Computed values

Q: What does PBEsol on HSE06 geometries give for Nb on the Zr site next to Si on the Zr site in m-ZrO2 (charge -1, spin 1, about C1 symmetry, nucleus: Nb with 7 O at 2.15 to 2.30 Å, part of the defect and with the most spin) (remark: transition-metal guests' couplings missed their lab check; much of the isotropic part may be the PAW potential's error; the PAW potential put a test molecule's isotropic part far off; the orbital term is left out, and may be large)?
A: The ⁹³Nb isotropic hyperfine coupling constant is -143 MHz.